Computed values

crystal & space group & theory & remark & enthalpy of mixing ΔH_mix from the Pbcn end members GeO₂ and SiO₂ [meV/atom] \\
\hline
orthorhombic ordered Si₀.₅Ge₀.₅O₂ & Pnc2 & hybrid DFT (HSE06) & doubtful: it includes the strain energy of another functional's geometry & 21.13 \\